Simulation summary

L10 AuCu, W(Cu) center, 1 in 16 by rev-vdW-DF2 => density of states within about 0.4 eV of the Fermi level 0.374 states/eV per atom
Hg2ZnSe3 (P3m1, #156), Vac(Hg)^0 center (site 1 of 2), 24-atom cell, from the pure elements by SevenNet-l3i5 (machine-learned potential) => formation energy 1.32 eV
Ba2IrO3(010) slab (Immm, #71), 8.0 Å film by DFT-LDA => work function 2.41 eV
PtAu4Ag4 (I4/mmm, #139) by EAM (force field) => elastic constant C44 51.61 GPa, Poisson's ratio (Hill average) 0.390, longitudinal speed of sound in a polycrystal 3.530 km/s, transverse speed of sound in a polycrystal 1.502 km/s, elastic Debye temperature 198.7 K
Pb2CdSSe2(100) slab (Imm2, #44), 10.3 Å film by hybrid DFT (HSE06) => calculated band gap 0.00 eV
Hf3MoRu2, (110) film, about 11 Å thick by DFT (r2SCAN) => density of states within about 0.2 eV of the Fermi level 0.881 states/eV per atom
Cs2PbF6(11-20) slab (P-3m1, #164), 12.8 Å film by GAM (remark: doubtful: it includes the strain energy of another functional's geometry) => surface energy 0.26 J/m²
CsMo3Te3, (10-10) slab, about 9 Å thick, with Na for the outermost Cs by DFT (PBEsol) => mean distance to the nearest neighbour 2.782 Å, height between the outermost atoms 6.271 Å, distance from a replaced site to the nearest atom of the rest of the film 3.196 Å
Y5ScCu4 (P4/mmm), neutral Sc-on-Cu antisite (site 1 of 2), 40-atom cell, from the pure elements by DFT (PBEsol) => formation energy 1.48 eV
Ir2Ni(001) slab (Pnma, #62), 3.9 Å film by DFT (PBEsol) => work function 4.85 eV
YCuAs2 (I4/mmm), (100) surface, 9.6 Å film by DFT (PBEsol) => work function 4.32 eV
Li2AgMnCl6 (P1, #1), Cl(i)^0 center, 30-atom cell, from the pure elements by BEEF-vdW (remark: doubtful: it includes the strain energy of another functional's geometry) => formation energy 1.62 eV